non-crystalline InGaZnO4, O atom (bonded to 2 In and 1 Zn; 3.70 Å from the defect) at an O vacancy holding one H (charge +1; as H on metal; the missing O was bonded to 3 In; nearest metals In at 2.0 Å, In at 2.1 Å, In at 2.3 Å, Zn at 3.1 Å and In at 3.1 Å) / HSE06 on r2SCAN geometries (remark: such values missed their lab check; a learned potential made the glass) / ¹⁷O quadrupole coupling C_Q (eQV_zz/h): 3.38 MHz
a-InGaO (In:Ga = 1:2), O atom (bonded to 2 In and 1 Ga; to 2 In and 2 Ga without the defect; 2.69 Å from the defect) at interstitial H (charge +1; as a hydroxyl; nearest metals Ga at 2.3 Å, In at 2.5 Å, Ga at 2.7 Å, Ga at 2.8 Å and In at 3.1 Å) / r2SCAN meta-GGA (remark: such values missed their lab check; a learned potential made the glass) / ¹⁷O quadrupole coupling C_Q (eQV_zz/h): 5.07 MHz / electric-field-gradient (EFG) asymmetry η: 0.58
amorphous multicomponent oxide with In, Ga and Zn cations in a mole ratio of 1:3:6, O atom (bonded to 2 Ga and 1 Zn; 2.73 Å from the defect) at interstitial H (charge +1; as a hydroxyl; nearest metals Zn at 2.4 Å, Ga at 2.4 Å, Ga at 2.5 Å, Ga at 2.5 Å and Zn at 2.6 Å) / LAK on r2SCAN geometries (remark: such values missed their lab check; a learned potential made the glass; includes a lasting rearrangement of the glass) / ¹⁷O quadrupole coupling C_Q (eQV_zz/h): 4.22 MHz
amorphous multicomponent oxide with In, Ga and Zn cations in a mole ratio of 4:1:1, O atom (bonded to 1 In, 1 Ga and 1 Zn; 3.79 Å from the defect) at interstitial H (charge -1; as a hydroxyl; nearest metals In at 2.4 Å, Zn at 2.5 Å, In at 2.5 Å, In at 2.8 Å and In at 2.9 Å) / HSE06 on r2SCAN geometries (remark: such values missed their lab check; a learned potential made the glass; metals trap two of the electrons, and in HSE06 such forms are almost never as stable as charge +1; includes a lasting rearrangement of the glass) / ¹⁷O quadrupole coupling C_Q (eQV_zz/h): 4.44 MHz
amorphous Ga-Zn oxide (Ga:Zn = 5:1), O atom (bonded to 3 Ga; 3.08 Å from the defect) at an O vacancy holding one H (charge +1; as H on metal; the missing O was bonded to 3 Ga; nearest metals Ga at 1.8 Å, Ga at 2.0 Å, Ga at 2.0 Å, Zn at 3.2 Å and Ga at 3.4 Å) / LAK on r2SCAN geometries (remark: such values missed their lab check; a learned potential made the glass; includes a lasting rearrangement of the glass) / ¹⁷O quadrupole coupling C_Q (eQV_zz/h): 5.05 MHz
amorphous In-Ga-Zn oxide (In:Ga:Zn = 2:1:2), O atom (bonded to 1 In and 3 Zn; 2.98 Å from the defect) at an O vacancy (charge 0; the missing O was bonded to 1 In, 1 Ga and 2 Zn; nearest metals Zn at 1.5 Å, Ga at 1.7 Å, In at 1.9 Å, Zn at 2.6 Å and Zn at 3.6 Å) / r2SCAN meta-GGA (remark: such values missed their lab check; a learned potential made the glass) / ¹⁷O quadrupole coupling C_Q (eQV_zz/h): 1.46 MHz / electric-field-gradient (EFG) asymmetry η: 0.51
amorphous Ga2O3, O atom (bonded to 3 Ga; 3.88 Å from the defect) at interstitial H (charge +1; as a hydroxyl; nearest metals Ga at 2.4 Å, Ga at 2.6 Å, Ga at 2.6 Å, Ga at 3.1 Å and Ga at 3.4 Å) / HSE06 on r2SCAN geometries (remark: such values missed their lab check; a learned potential made the glass; includes a lasting rearrangement of the glass) / ¹⁷O quadrupole coupling C_Q (eQV_zz/h): 5.58 MHz
amorphous multicomponent oxide with In, Ga and Zn cations in a mole ratio of 2:2:1, O atom (bonded to 2 In and 1 Ga; 3.40 Å from the defect) at interstitial H (charge +1; as a hydroxyl; nearest metals Ga at 2.5 Å, Zn at 2.6 Å, In at 2.8 Å, In at 2.8 Å and In at 3.0 Å) / HSE06 on r2SCAN geometries (remark: such values missed their lab check; a learned potential made the glass) / ¹⁷O quadrupole coupling C_Q (eQV_zz/h): 5.26 MHz
amorphous multicomponent oxide with In, Ga and Zn cations in a mole ratio of 2:1:1, O atom (bonded to 2 Ga and 1 Zn; 3.18 Å from the defect) at an O vacancy holding one H (charge +1; as H on metal; the missing O was bonded to 2 In and 1 Ga; nearest metals In at 2.1 Å, In at 2.1 Å, Ga at 2.8 Å, Zn at 3.7 Å and Ga at 3.9 Å) / r2SCAN meta-GGA (remark: such values missed their lab check; a learned potential made the glass; includes a lasting rearrangement of the glass) / ¹⁷O quadrupole coupling C_Q (eQV_zz/h): 4.33 MHz / electric-field-gradient (EFG) asymmetry η: 0.66
a-GaZnO (Ga:Zn = 1:5), O atom (bonded to 4 Zn at 1.92 to 2.11 Å), defect-free, quenched sample 1 / LAK on r2SCAN geometries (remark: such values missed their lab check; a learned potential made the glass) / ¹⁷O quadrupole coupling C_Q (eQV_zz/h): 2.75 MHz
amorphous Ga-Zn oxide (Ga:Zn = 1:1), O atom (bonded to 2 Ga and 1 Zn; 3.89 Å from the defect) at interstitial H (charge -1; as a hydroxyl; nearest metals Ga at 2.5 Å, Ga at 2.5 Å, Zn at 2.5 Å, Zn at 2.6 Å and Zn at 2.8 Å) / r2SCAN meta-GGA (remark: such values missed their lab check; a learned potential made the glass; metals trap two of the electrons, and in HSE06 such forms are almost never as stable as charge +1; the sign means little, as η is near 1) / ¹⁷O quadrupole coupling C_Q (eQV_zz/h): 4.99 MHz / electric-field-gradient (EFG) asymmetry η: 0.96
a-GaZnO (Ga:Zn = 2:1), O atom (bonded to 3 Ga; 2.52 Å from the defect) at interstitial H (charge +1; as a hydroxyl; nearest metals Ga at 2.2 Å, Ga at 2.3 Å, Ga at 2.6 Å, Ga at 2.8 Å and Ga at 3.4 Å) / LAK on r2SCAN geometries (remark: such values missed their lab check; a learned potential made the glass) / ¹⁷O quadrupole coupling C_Q (eQV_zz/h): 4.76 MHz
amorphous multicomponent oxide with In, Ga and Zn cations in a mole ratio of 10:1:1, O atom (bonded to 3 In and 1 Ga at 2.06 to 2.27 Å), defect-free, quenched sample 3 / HSE06 on r2SCAN geometries (remark: such values missed their lab check; a learned potential made the glass) / ¹⁷O quadrupole coupling C_Q (eQV_zz/h): -2.83 MHz
a-InZnO (In:Zn = 1:2), O atom (bonded to 2 In and 2 Zn; 2.60 Å from the defect) at an O vacancy (charge +2; the missing O was bonded to 4 In; nearest metals In at 2.1 Å, In at 2.2 Å, In at 2.4 Å, In at 2.8 Å and Zn at 3.0 Å) / r2SCAN meta-GGA (remark: such values missed their lab check; a learned potential made the glass; includes a lasting rearrangement of the glass) / ¹⁷O quadrupole coupling C_Q (eQV_zz/h): -3.51 MHz / electric-field-gradient (EFG) asymmetry η: 0.63
amorphous In2O3, O atom (bonded to 3 In at 2.02 to 2.11 Å), defect-free, quenched sample 1 / HSE06 on r2SCAN geometries (remark: such values missed their lab check; a learned potential made the glass) / ¹⁷O quadrupole coupling C_Q (eQV_zz/h): 5.09 MHz
amorphous multicomponent oxide with In, Ga and Zn cations in a mole ratio of 1:3:2, O atom (bonded to 2 Ga and 1 Zn; to 3 Ga and 1 Zn without the defect; 3.50 Å from the defect) at interstitial H (charge -1; as a hydroxyl; nearest metals Ga at 2.4 Å, Zn at 2.7 Å, Ga at 2.9 Å, In at 3.1 Å and In at 3.2 Å) / HSE06 on r2SCAN geometries (remark: such values missed their lab check; a learned potential made the glass; metals trap two of the electrons, and in HSE06 such forms are almost never as stable as charge +1; includes a lasting rearrangement of the glass) / ¹⁷O quadrupole coupling C_Q (eQV_zz/h): 3.61 MHz
amorphous In-Zn oxide (In:Zn = 1:3), O atom (bonded to 2 In and 2 Zn; 3.54 Å from the defect) at an O vacancy holding one H (charge +1; as H on metal; the missing O was bonded to 1 In and 3 Zn; nearest metals Zn at 1.9 Å, Zn at 1.9 Å, Zn at 2.5 Å, In at 2.7 Å and In at 3.3 Å) / HSE06 on r2SCAN geometries (remark: such values missed their lab check; a learned potential made the glass; the structure isn't a minimum in HSE06) / ¹⁷O quadrupole coupling C_Q (eQV_zz/h): -1.12 MHz
amorphous multicomponent oxide with In, Ga and Zn cations in a mole ratio of 3:1:2, O atom (bonded to 2 In and 2 Zn at 1.94 to 2.10 Å), defect-free, quenched sample 1 / LAK on r2SCAN geometries (remark: such values missed their lab check; a learned potential made the glass; the sign means little, as η is near 1) / ¹⁷O quadrupole coupling C_Q (eQV_zz/h): -2.08 MHz
a-InGaO (In:Ga = 3:1), O atom (bonded to 3 In; 2.88 Å from the defect) at an O vacancy (charge 0; the missing O was bonded to 3 In; nearest metals In at 1.7 Å, In at 2.0 Å, In at 2.1 Å, In at 3.7 Å and In at 3.7 Å) / r2SCAN meta-GGA (remark: such values missed their lab check; a learned potential made the glass; the structure isn't a minimum in HSE06; it may ionize in a larger cell) / ¹⁷O quadrupole coupling C_Q (eQV_zz/h): 6.18 MHz / electric-field-gradient (EFG) asymmetry η: 0.14
a-InGaO (In:Ga = 1:5), O atom (bonded to 2 Ga; to 3 Ga without the defect; 3.50 Å from the defect) at interstitial H (charge +1; as a hydroxyl; nearest metals Ga at 2.3 Å, Ga at 2.4 Å, Ga at 2.5 Å, Ga at 2.8 Å and Ga at 3.4 Å) / r2SCAN meta-GGA (remark: such values missed their lab check; a learned potential made the glass; includes a lasting rearrangement of the glass; the sign means little, as η is near 1) / ¹⁷O quadrupole coupling C_Q (eQV_zz/h): 4.54 MHz / electric-field-gradient (EFG) asymmetry η: 0.92
amorphous multicomponent oxide with In, Ga and Zn cations in a mole ratio of 3:2:1, O atom (bonded to 1 In, 1 Ga and 2 Zn; 2.38 Å from the defect) at interstitial H (charge -1; as H on metal; nearest metals Zn at 1.8 Å, In at 1.9 Å, Ga at 2.9 Å, Zn at 3.1 Å and In at 3.1 Å) / r2SCAN meta-GGA (remark: such values missed their lab check; a learned potential made the glass; usually not the lowest form at this charge) / ¹⁷O quadrupole coupling C_Q (eQV_zz/h): -2.99 MHz / electric-field-gradient (EFG) asymmetry η: 0.49
amorphous multicomponent oxide with In, Ga and Zn cations in a mole ratio of 5:1:3, O atom (bonded to 1 In, 1 Ga and 2 Zn; 2.81 Å from the defect) at an O vacancy holding one H (charge -1; as H on metal; the missing O was bonded to 2 In, 1 Ga and 1 Zn; nearest metals In at 1.8 Å, In at 1.9 Å, In at 2.7 Å, In at 3.3 Å and Ga at 3.6 Å) / LAK on r2SCAN geometries (remark: such values missed their lab check; a learned potential made the glass; it may ionize in a larger cell; metals trap two of the electrons, and in HSE06 such forms are almost never as stable as charge +1; the sign means little, as η is near 1) / ¹⁷O quadrupole coupling C_Q (eQV_zz/h): -2.12 MHz
amorphous In-Ga-Zn oxide (In:Ga:Zn = 4:2:3), O atom (bonded to 1 In, 1 Ga and 1 Zn; 3.73 Å from the defect) at an O vacancy (charge 0; the missing O was bonded to 2 In and 2 Zn; nearest metals In at 2.1 Å, Zn at 2.1 Å, Zn at 2.6 Å, In at 3.2 Å and In at 3.5 Å) / r2SCAN meta-GGA (remark: such values missed their lab check; a learned potential made the glass; it may ionize in a larger cell; includes a lasting rearrangement of the glass) / ¹⁷O quadrupole coupling C_Q (eQV_zz/h): 4.76 MHz / electric-field-gradient (EFG) asymmetry η: 0.84
a-InGaO (In:Ga = 2:1), O atom (bonded to 3 In and 1 Ga at 2.11 to 2.23 Å), defect-free, quenched sample 1 / r2SCAN meta-GGA (remark: such values missed their lab check; a learned potential made the glass) / ¹⁷O quadrupole coupling C_Q (eQV_zz/h): 1.63 MHz / electric-field-gradient (EFG) asymmetry η: 0.49